## ZnEt2 adsorbed on bare Ru(10-10), coverage 1.09 per nm², reacted: split into ZnC2H5 (on Ru) and C2H5 (on Ru), 1 Zn-C bond opened
r2SCAN+rVV10 results
remark: this method missed its lab check; other products may be lower
reactive adsorption energy relative to the gas-phase molecule (negative = exothermic): -3.57 eV

## clean Si(100)-p(2×2) surface with asymmetric dimers, C atom (bonded to 3 H and Pt; C-Pt 2.12 Å; one of 2 alike) of intact adsorbed Pt(MeCp)Me3, coverage 0.85 per nm²
r2SCAN+rVV10 results
remark: partly dissociated, with a bond stretched by over 18%; at best metastable, as a reacted form is lower
smallest bond length d(C–H): 1.09 Å
length of the longest carbon–hydrogen bond: 1.10 Å
height relative to the topmost heavy atom of the surface before adsorption: 2.4 Å

## the gas-phase ligand exchange Ir(EtCp)(CO)2 + Al(CH3)3 → Ir(CH3)(CO)2 + Al(EtCp)(CH3)2
ωB97X-D3(BJ) results
Δ_rS(298 K, 1 bar): 16.3 J/(mol K)
change in zero-point energy on reaction: -0.8 kJ mol⁻¹

## bixbyite indium oxide (Ia-3), Ga_In–N_O complex, charge +2, spin 1/2, on the In site with 6 O at a mean 2.19 Å, about C1 symmetry, nucleus: Ga with 4 O at 1.91 to 2.05 Å and 1 N at 1.92 Å, part of the defect, 1.92 Å from the atom with the most spin
HSE06 results
remark: the isotropic part lacks core polarization
gallium-69 hyperfine parameter along the principal axis of weakest coupling: -93.9 MHz
⁶⁹Ga A-tensor eigenvalue of intermediate magnitude: -102 MHz
largest-magnitude principal value of the ⁶⁹Ga hyperfine tensor: -104 MHz

## a-InGaZnO4 surface at a coverage of 6.9 OH/nm², band of the twist of CH2 bonded to C and N (mixed with the rock of CH3 bonded to C; the lower in wavenumber of 2 such; one mode per cell) at the reacting site before the step O-SiH2(NEt2)* + H2O → O-SiH2(OH)* + HNEt2 (earlier: SiH2(NEt2)2 binds at O-H and loses NEt2 as HNEt2), 1.2 nm² cell
PBEsol results
remark: not checked against measurements; one small patch, and a learned potential made the glass; rough, from few k-points
sum of the two in-plane components of the infrared intensity per cell: 7.5 km/mol

## hydroxylated monoclinic HfO2 (-111) with terminal and bridging OH densities of 2.3 and 2.3 nm⁻² respectively, reaction O-HfCl3* + O → O-HfOCl2* + Cl (ligand's substitution by a radical; following O-H* + HfCl4 → O-HfCl3* + HCl; the grafted Hf is bonded to two O and one OH of the surface), 1.31 nm² cell
r2SCAN+rVV10 results
final-state Hf–O bond length (new bond): 2.07 Å

## Ni interstitial in a-ZrSiO4, charge +2, mean over cells
r2SCAN results
remark: a learned potential made the glass
Bader net charge q_B of Ni at the initial site of the migration path: 1.31 e
initial-state total magnetic moment for migration: 2 μ_B
nearest-neighbour distance of Ni in the initial state of migration: 1.89 Å
glass strain energy at the initial minimum of the migration path: 2.25 eV

## β-silicon nitride, Si_N–Ti_Si complex, charge +2, spin 3/2, on the N site with 3 Si at a mean 1.74 Å, about Cs symmetry, nucleus: Si with 4 N at 1.72 to 1.79 Å, 3.5 Å from the atom with the most spin, mean of 2 alike
DD-PBE0 on HSE06 geometries results
remark: the ground state is unsure
∫(ρ↑ − ρ↓) dV over the atom's Voronoi cell: 0.004 electrons